monoclinic Zr4CoNiPt2 [Pm]; DFT (PBEsol); heat of formation -0.7 eV atom⁻¹
PbSn4SeTe4 [I4/mmm], (100) surface, 8.8 Å film; hybrid DFT (HSE06); EA 3.9 eV
orthorhombic MgHf2In3 [Cmmm], Li-for-Mg substitution, 1 in 6; DFT (r2SCAN); lattice parameter a 4.180 angstrom; lattice constant b 13.66 angstrom; c-axis lattice parameter 4.458 angstrom; average distance from the dopant site to its 12 nearest neighbors 3.085 angstrom; lattice volume change on a per-atom basis -0.461 %
orthorhombic LaNi4Si [Cmmm], neutral La monovacancy, 36-atom cell; r2SCAN+SOC; near-Fermi-level density of states (DOS, window half-width ≈ 0.4 eV) 0.630 states/eV per atom
monoclinic FeCoAs4 [P2/m], neutral As monovacancy (next to 1 As, 2 Co and 1 Fe), 24-atom cell; TM (remark: doubtful: the average over energy may be far from the value at the Fermi level itself, and can even change the other way); near-Fermi-level density of states (DOS, window half-width ≈ 0.4 eV) 0.370 states/eV per atom
monoclinic Ta2MoAlN2 [P2_1/m]; optB88-vdW; near-Fermi-level density of states (DOS, window half-width ≈ 0.4 eV) 0.383 states/eV per atom
orthorhombic Pb3Sn2SeTe4(100) slab [Imm2], 6.7 Å film; DFT (r2SCAN); surface energy 0.5 J/m²
CaZn2Bi2 [P-3m1], (10-11) surface, 3.5 Å film; hybrid DFT (HSE06); calculated electronic band gap 1.0 eV
RbSO2H [C2/m], N substituting for O (site 2 of 3), 1 in 16; SevenNet-0+D3(BJ) (machine-learned potential); ΔE_sub 4.6 eV
Pt7Ag6 [R-3m]; r2SCAN+SOC; near-Fermi-level density of states (DOS, window half-width ≈ 0.4 eV) 0.509 states/eV per atom
tetragonal CsNaTe(100) slab [P4/nmm], 10.5 Å film; hybrid DFT (HSE06); calculated electronic band gap 2.5 eV
tetragonal Zn2TiO4, Se-for-Zn substitution (6-fold site), 1 in 8; AM05; calculated max. energy gap near EF 1.341 eV; calculated energy gap between occupied and unoccupied states 0.484 eV [measured: undoped Zn2TiO4 (cubic inverse spinel, Fd-3m): optical gap = 3.44 eV (direct Tauc plot, phase assigned within multiphase powder, diffuse reflectance Tauc plot)]